Computed values

tetragonal Ag4 O4 Si1 in P42/n, #86 was studied in DFT (r2SCAN), where its mean electron effective mass equals 0.84 electron masses.
orthorhombic Ga1 La4 Pd3 in Pmm2, #25 was studied in DFT (r2SCAN), where its elastic constant (C11) equals 80.9 GPa, its elastic constant (C12) equals 53.2 GPa, its elastic constant (C13) equals 53.0 GPa, its elastic constant (C22) equals 85.8 GPa, its elastic constant (C23) equals 54.8 GPa and its elastic constant (C33) equals 79.8 GPa.